DFT results

Q: What does HSE06 give for Ag2HgGeS2Te2 (Ama2, no. 40)?
A: The calculated band gap is 0.26 eV.

Q: What does SOGGA11 give for Zr3GeP (Cmcm)?
A: The calculated band gap is 0.00 eV.

Q: What does HSE06 give for Sc3ZrAu2 (P4/mmm)?
A: The calculated band gap is 0.00 eV.

Q: What does HSEsol give for BaMn2In2 (I4/mmm, no. 139)?
A: The calculated band gap is 0.00 eV.

Q: What does rev-vdW-DF2 give for strontium subnitride (Sr2N) (R-3m, no. 166) (keeping the Ca2N lattice)?
A: The calculated band gap is 0.00 eV.

Task: estimate the r2SCAN result for Ga2Al4N5P (P3m1, no. 156).
Answer: calculated band gap 0.00 eV

Task: estimate the LDA result for Sn2CdBi2 (I4/mmm, no. 139).
Answer: calculated band gap 0.00 eV

Q: What does PBEsol give for NbCo2Ag (P4/mmm, no. 123) (ordered, space group P4/mmm, 67% unlike pairs)?
A: The calculated band gap is 0.00 eV.

Task: estimate the HSE06 result for CoAu4Cu3 (Pmmm, no. 47) (remark: doubtful: the cell isn't fully relaxed).
Answer: calculated band gap 0.00 eV

Task: estimate the GW (G0W0@r²SCAN) result for K2TaNbO6 (Cm) (+2% uniaxial strain along [001]).
Answer: calculated band gap 3.41 eV
In the lab, unstrained KTa0.5Nb0.5O3 (alloy) shows a band gap of 3.6 eV.

Q: What does rev-vdW-DF2 give for Ti2Zr2S7Se (P3m1) (on the lattice of Hf2Zr2S7Se) (remark: doubtful: the gap is so narrow that the bands may be crossed or inverted)?
A: The calculated band gap is 0.05 eV.

Task: estimate the HSE06 result for In2Ga3AlAs6 (C222, no. 21).
Answer: calculated band gap 1.12 eV

Q: What does PBEsol give for Mg2SnSiAs4 (I-42m, no. 121)?
A: The calculated band gap is 0.00 eV.

Task: estimate the PBEsol+U result for V2MoO8 (Cmm2, no. 35).
Answer: calculated band gap 0.81 eV

Task: estimate the LDA (VWN) result for CsSrH3 (Pm-3m, no. 221) (uniaxially strained by +2% along [001]).
Answer: calculated band gap 2.40 eV

Task: estimate the TM result for In5BN5As (Cm, no. 8).
Answer: calculated band gap 0.00 eV